Within HSE06//r2SCAN+rVV10, Si0.5Ge0.5(100)-(2×1), with one H on each dimer atom, after replacing 1.6 H per nm² by Br (1.23 nm² cell) (remark: one random arrangement of the alloy; r2SCAN+rVV10 missed its lab check on level shifts) is found to have a shift of the vacuum level from the unmodified surface (against the potential deep in the slab) of 0.38 eV.